DFT results

| compound | system | method | remark | initial-state zinc 1s core-electron binding energy minus its mean value in the film without defects [eV] | initial-state Zn 1s core-level binding energy shift relative to the same atom in the defect-free structure [eV] |
|---|---|---|---|---|---|
| amorphous InGaZnO4 (cooled at 3 K/ps) | Zn atom (bonded to 4 O; 2.08 Å from the defect) at an O vacancy holding one H (charge +1; as H on metal; the missing O was bonded to 2 In and 1 Zn; nearest metals Zn at 2.1 Å, In at 2.1 Å, In at 2.1 Å, Ga at 3.0 Å and Zn at 3.5 Å) | r²SCAN | not checked against measurements; a learned potential made the glass; without the cell's charged background, about 0.2 eV higher per unit of positive charge; with the core hole its sign may differ | 0.51 | 0.60 |